Calculated properties

2H-AlN, nearest-neighbor C_N–B_Al pair, charge 0, spin 1/2, about C1 symmetry, nucleus: Al with 3 N at 1.87 to 1.91 Å and 1 C at 2.02 Å, 2.02 Å from the atom with the most spin
functional: HSE06
remark: the isotropic part lacks core polarization
²⁷Al isotropic hyperfine coupling constant: 1.47 MHz
axial part b of the aluminum-27 hyperfine interaction (A∥ = A_iso + 2b): 6.43 MHz